Simulation summary

According to HSE06, monoclinic FePd4Ni7 [P2/m, #10] (remark: doubtful: it includes the strain energy of another functional's geometry) has a mixing enthalpy with respect to Cmmm Fe5Ni7 and Cmmm Pd5Ni7 of -24.93 meV/atom.